| compound | space group | case | theory | remark | result |
|---|---|---|---|---|---|
| ordered Hf$_{0.5}$Zr$_{0.5}$O$_2$ | Pc | O monovacancy ($\mathrm{V_{O}}$), polar orthorhombic phase, Hf and Zr in alternate (001) planes, charge -1, spin 1/2, on the O site with 2 Hf and 2 Zr at a mean 2.19 Å, about C1 symmetry, nucleus: Zr with 6 O at 2.10 to 2.26 Å, 3.33 Å from the atom with the most spin | PBEsol on HSE06 geometries | hardly checked against measurements for such a metal; much of the isotropic part may be the PAW potential's error; the isotropic part is numerically unsure by about 3 MHz; the orbital term is left out, and may be large; the isotropic part lacks core polarization | a$_{iso}$(⁹¹Zr) 18.7 MHz |
| cleavage of surface-bound acetylacetonate into adsorbed CH$_3$C(O)CHC(CH$_2$)O and one hydrogen adatom on the (111) face of Pt | - | acac: acetylacetonate | optB88-vdW//rev-vdW-DF2 | not checked against measurements | surface reaction energy ΔE, each adsorbate in its own cell -0.17 eV |
| aluminium (Al) | Fm-3m | freestanding (111) thin film (t = 0.46 nm), 2 atomic layers | r²SCAN | - | N(E$_F$) 0.485 states/(eV atom) |
| corundum (aluminum(III) oxide) | - | N–C complex ($\mathrm{N_{O}}$–$\mathrm{C_{O}}$), charge +1, spin 1, about C1 symmetry, nucleus: O with 4 Al at 1.84 to 2.00 Å, 2.74 Å from the atom with the most spin | DD-PBE0 on HSE06 geometries | the ground state is unsure | ¹⁷O isotropic hyperfine coupling constant -9.29 MHz; A$_{dip}$(¹⁷O) (A∥ = A$_{iso}$ + 2A_dip) -2.85 MHz; C$_Q$(¹⁷O) 2.44 MHz; N↑ − N↓ in the atom's Voronoi cell 0.032 electrons |